Simulation summary

| formula | space group | system | functional | remark | result |
|---|---|---|---|---|---|
| a-GaZnO (Ga:Zn = 5:1) | - | Zn atom (bonded to 4 O; 3.08 Å from the defect) at an O vacancy (charge 0; the missing O was bonded to 3 Ga; nearest metals Ga at 1.4 Å, Ga at 1.6 Å, Ga at 2.0 Å, Ga at 2.8 Å and Zn at 3.1 Å) | r2SCAN | not checked against measurements; a learned potential made the glass; with the core hole its sign may differ | initial-state Zn 1s core-level binding energy shift relative to the Zn average in the defect-free film 0.42 eV; Zn 1s BE shift (initial state only, same atom, defective minus pristine) 0.01 eV |
| the aqueous cleavage of the Si-H bond of SiH(SiH3)(OH)-H (a cluster model of silicon) by water | - | 3 further explicit waters, in pure water, associative path | ωB97M-V/SMD//B3LYP-D4 | this method missed its lab check; the change with temperature is unreliable | overall free-energy barrier ΔG‡ (80 °C, largest climb from the reactants or any earlier minimum) 114.8 kJ mol⁻¹; log10 of the Eyring rate constant per bond (s⁻¹) in pure water at 80 °C -4.1; overall free-energy barrier ΔG‡ (160 °C, largest climb from the reactants or any earlier minimum) 128.6 kJ mol⁻¹; log10 of the Eyring rate constant per bond (s⁻¹) in pure water at 160 °C -2.6 |
| amorphous SiO2 surface with 4.1 OH groups per nm² | - | band of the bend of OH bonded to Ru and Si (mixed with the bend of OH bonded to Si; one mode per cell) at the reacting site before the step O-H* + O-Ru(EtCp)* → (O)2Ru* + EtCpH (earlier: Ru(EtCp)(dmpd) binds at O-H and loses dmpd as Hdmpd; dmpd = 2,4-dimethylpentadienyl), 1.5 nm² surface cell | r²SCAN+rVV10 | such values missed their lab check in r2SCAN+rVV10; one small patch, and a learned potential made the glass | harmonic vibrational frequency 1076 1/cm |
| TiCl4 adsorbed on bare Ag(111) | - | coverage 0.87 per nm², intact | r²SCAN+rVV10 | - | Q_Bader(adsorbate), net -0.51 e; Φ(with adsorbate) − Φ(without adsorbate) 0.47 eV; absolute Hirshfeld spin moment of the adsorbate 0.67 Bohr magnetons |
| rhombohedral Bi2Te3 | R-3m | Fe interstitial (Fe_{i}) | r²SCAN+rVV10 with HSE06 band edges | a lower state may be missing; spin-orbit coupling matters here, and is left out; less sure for a partly filled d or f shell; a charge may not be stable; this method missed its lab check | transition level ε(3+/2+) measured from the VBM 0.19 eV; transition level ε(3+/2+) measured down from the CBM 0.65 eV |
| β-PbF2(111) | - | reaction Pb* + F* + HBr(g) → PbBr* + HF(g) at a top Pb atom (originally bonded to 7 F), 1.35 nm² cell | rev-vdW-DF2//r²SCAN+rVV10 | not checked against measurements; may include a rearrangement of the surface | ΔE_uptake of the ligand -0.09 eV |
| zinc-blende GaAs | - | complex formed by B substituting for Ga and Cu substituting for Ga (B_{Ga}–Cu_{Ga}), charge -2, Cs symmetry, local vibrational mode: the 3rd highest of 3 | RPBE at r²SCAN's lattice | - | ω_harm (64-site cell, 1 k-point) 477 1/cm |
| cubic Y2O3 | Ia-3 | Ti substituting for Y (Ti_{Y}), charge +2, spin 1/2, on the Y site with 6 O at a mean 2.28 Å, about C1 symmetry, nucleus: O with 1 Ti at 1.90 Å and 3 Y at 2.40 to 2.54 Å, 2.83 Å from the atom with the most spin | PBEsol on HSE06 geometries | - | isotropic hyperfine interaction with the oxygen-17 nucleus -5.20 MHz; ¹⁷O anisotropic hfi parameter (A∥ − a)/2 -11.2 MHz; eQV_zz/h at the ¹⁷O nucleus -1.36 MHz; net spin within the atom's Voronoi cell 0.073 electrons |
| ZrSiO4 | I41/amd | P on Si's site, charge -1, atom: Si with 4 O at 1.67 to 1.71 Å and 1 P at 2.32 Å, 2.3 Å from the defect | r2SCAN | - | ground-state Bader charge of Si 3.14 e; shift in the QTAIM atomic charge of Si from its value in the defect-free crystal -0.05 e |
| H:Si0.5Ge0.5(100)-2×1 with both atoms of every dimer singly H-terminated | - | band of the antisymmetric deformation of CH3 bonded to N (the higher in wavenumber of 2 such; 3 modes per cell) at the reacting site after the step Si-H* + Hf(NEtMe)4 → Si-Hf(NEtMe)3* + HNEtMe, 1.2 nm² surface cell | rev-vdW-DF2 | one random arrangement of the alloy; the product may have lower forms | intensity-weighted average harmonic wavenumber 1451 1/cm |
| BN | P63mc | wurtzite structure | PBEsol | - | a 2.542 angstrom; length of lattice vector c 4.204 angstrom |
| interstitial C near the interface of SiO2 on the polar faces of 4H-SiC (model 3) | - | 0.9 Å into the amorphous SiO2 from interface 1, the Si face, (0001), of 4H-SiC against SiO2, bonded to 1 C + 1 H at charge +2, bonded to 1 C + 1 H + 1 Si at charge -2 | HSE06 | one site in one model; the defect moves or rebonds away from this site; this method missed its lab check | effective correlation energy U_eff at charge state +1 0.58 eV; effective correlation energy U_eff at charge state 0 2.48 eV; effective correlation energy U_eff at charge state -1 0.35 eV |
| zinc-blende AlP | - | H interstitial (H_{i}), in the q = -1 charge state | HSE06 (partly with r²SCAN force constants) + T-matrix | not checked against measurements; the defect's scattering is probably a little low; a charged defect's resonance can depend on the cell's size; rough, as an atom is too loosely held to be harmonic | lowest resonant phonon-scattering frequency, sharp or broad, from the scattering phase shifts 1.6 THz |
| ordered Mg0.125Zn0.875Se | F-43m | Rh substituting for Zn (Rh_{Zn}), ordered compound, not a random alloy, Wyckoff site 4b, 4 × Se at d_avg = 2.47 Å | r²SCAN with HSE06 band edges | - | minimum stable charge state -1 e |
| 4H-SiC | P6_3mc | complex formed by vanadium substituting for Si and a F interstitial, 4H polytype, charge -2, spin 1, on the hexagonal site of Si, about Cs symmetry, nucleus: Si with 4 C at 1.81 to 1.91 Å, 3.1 Å from the atom with the most spin, mean of 2 alike | HSE06 | the isotropic part lacks core polarization | smallest-magnitude principal value of the ²⁹Si hyperfine tensor -9.33 MHz; ²⁹Si A-tensor principal component of second-largest magnitude -9.43 MHz; ²⁹Si HF tensor principal value Aii (largest in magnitude) -11.5 MHz |
| reaction Ru(dmbd)(CO)3* → Ru(CH3C(CH)C(CH2)CH3)(CO)3* + H* on Ru(10-15) precovered with 5.9 O per nm² | - | 1.69 nm² cell, dmbd: 2,3-dimethylbutadiene | harmonic transition-state theory on RPBE//rev-vdW-DF2 | the search may have missed a lower arrangement of the layer; may be too fast, as any rise to the separated fragments isn't counted | log10 of the rate constant of the forward reaction in s⁻¹ at 200 °C -0.3; log10 of the rate constant of the forward reaction in s⁻¹ at 300 °C 2.1; log10 of the rate constant of the forward reaction in s⁻¹ at 400 °C 3.8; common logarithm of the reaction probability per surface collision from the gas phase at 300 °C, layer blocking not included -17.4 |